Computed values

We ran r2SCAN on Ta substituting for Zr in Rb2ZrCl4Br2 (I4/m) (1 in 4) and found that its total magnetic moment per cell is 0.999 μB and its maximum local spin moment is 0.734 μB.
When a neutral carbon-on-nitrogen antisite (site 3 of 3) in Hf$_4$Zr$_2$CN$_5$ (C2/m) (vs. pure elements, 36 atoms/cell) is calculated with SevenNet-0 (machine-learned potential), the formation energy E$_f$ is 1.37 eV.